First-principles data

Task: estimate the DFT (r2SCAN) result for Ca5Ge3 (I4/mcm).
Answer: shear modulus of elasticity 30.6 GPa, tensile modulus 73.7 GPa, transverse contraction ratio 0.20, volumetric mass density 3.17 g/cm3, hydrostatic bulk modulus 40.7 GPa and universal elastic anisotropy index 0.34
In the lab, Ca5Ge3 (I4/mcm) shows a density of 3.16 g/cm³ (Cr5B3 type, single crystal, X-ray density).

Q: What does DFT (r2SCAN) give for V6IrAs (Pm-3)?
A: The 3d-projected electron count per V site in the occupied bands is 4.0, the centre of gravity of the occupied V 3d states with respect to the Fermi energy is -1.86 eV, the 5d-projected electron count per Ir site in the occupied bands is 7.8, the centre of gravity of the occupied Ir 5d states with respect to the Fermi energy is -3.99 eV, the 4s-projected electron count per As site in the occupied bands is 1.5 and the centre of gravity of the occupied As 4s states with respect to the Fermi energy is -12.74 eV.

Q: What does DFT (r2SCAN) give for Ca$_2$Ni$_4$GaGe$_3$ (P$\bar{4}$m2, no. 115)?
A: The absorption cross section per particle volume (C$_{abs}$/V) for a small sphere immersed in water, 400 to 700 nm is 29 μm²/μm³ and the absorption cross section per particle volume (C$_{abs}$/V) for a small sphere immersed in water, 700 to 1350 nm is 5.6 μm²/μm³.

Q: What does r2SCAN+rVV10 give for Tl$_3$InF$_4$ (Pmn2$_1$, no. 31)?
A: The 5p-projected electron count per In site in the occupied bands is 0.8, the In 5p-band center vs. VBM (occupied states) is -3.94 eV, the 2p-projected electron count per F site in the occupied bands is 5.6 and the F 2p-band center vs. VBM (occupied states) is -4.68 eV.

Task: estimate the r2SCAN+rVV10 shifted to the HSE06 gap result for Tl$_2$ErYSe$_4$ (P2/m, no. 10) (remark: 4f levels left out).
Answer: theoretical E$_{onset}$ − E$_g$ 1.32 eV, lowest photon energy with direct absorption coefficient α$_{dir}$ ≥ 10 μm⁻¹ 3.46 eV, direct contribution to the absorption coefficient at 589 nm 0.00 per μm and theoretical maximum power conversion efficiency of a 0.5 μm thick solar cell from direct absorption 2.9 %

Task: estimate the DFT (r2SCAN) result for ScFeRh4Al2 (P4/mmm).
Answer: V$_{zz}$(Rh) 2.44 ×10²¹ V/m² and (V$_{xx}$ − V$_{yy}$)/V$_{zz}$ at the Rh site 0.36

Task: estimate the hybrid DFT (HSE06) result for YAcW$_2$N$_6$ (C2/c, no. 15).
Answer: theoretical smallest direct gap 3.50 eV, theoretical band-gap energy (incl. SOC) 3.31 eV and theoretical lowest direct bandgap including spin-orbit interaction 3.47 eV

Task: estimate the r2SCAN shifted to the HSE06 gap result for TlCuFeSe2 (I-4m2).
Answer: n(0) 3.05, ε$_∞$ 9.32, refractive index at a wavelength of 589 nm 3.07, optical birefringence (λ → ∞) 0.095, birefringence at a wavelength of 589 nm 0.423 and lowest photon energy with direct absorption coefficient α$_{dir}$ ≥ 1 μm⁻¹ 1.83 eV

Task: estimate the r2SCAN+U result for CoPa$_2$MoO$_8$ (I$\bar{4}$, no. 82).
Answer: V/N 12 A^3/atom

Q: What does DFT (r2SCAN) give for Ba$_3$Au$_3$Ga$_2$ (Cmcm, no. 63)?
A: The V/N is 29 A^3/atom.

Task: estimate the DFT (r2SCAN) result for Li$_2$CePaSe$_4$ (P2/m, no. 10).
Answer: magnetisation μ$_{0M}$ 0.18 T and spin polarization ratio at the Fermi level 89 %

Q: What does DFT (r2SCAN) give for Y$_2$W$_2$Si$_2$C (C2/m, no. 12)?
A: The unscreened Drude plasma energy is 2.63 eV, the unscreened plasma energy (minimum over polarisation directions) is 2.44 eV, the lowest volume plasmon energy E$_p$ is 18.13 eV, the percentage of solar radiation absorbed by an opaque slab is 49 %, the visible transmittance T$_{vis}$ at a film thickness of 10 nm is 26 % and the spectral extent of optical hyperbolicity is 0.00 eV.

Task: estimate the DFT (r2SCAN) result for ThAsSe (P4/nmm, no. 129).
Answer: reflectivity at 450 nm 33 %, reflectivity at 550 nm 25 %, reflectivity at 633 nm 27 % and reflectivity at 650 nm 28 %

Q: What does DFT (r2SCAN) give for BaYMg$_2$Au$_4$ (R$\bar{3}$m, no. 166)?
A: The absorption cross section per particle volume (C$_{abs}$/V) for a small sphere immersed in water, 400 to 700 nm is 33 μm²/μm³ and the absorption cross section per particle volume (C$_{abs}$/V) for a small sphere immersed in water, 700 to 1350 nm is 5.6 μm²/μm³.

Q: What does DFT (r2SCAN) give for Y$_2$AgF$_7$ (R$\bar{3}$m, no. 166)?
A: The shortest Y–F distance is 2.15 Å and the shortest Ag–F distance is 2.53 Å.

Task: estimate the DFT (r2SCAN) result for ScCuAl (P$\bar{6}$2m, no. 189).
Answer: spectral extent of optical hyperbolicity 0.11 eV and absorptive part ε$_2$ of the interband dielectric function averaged from 800 to 2500 nm 39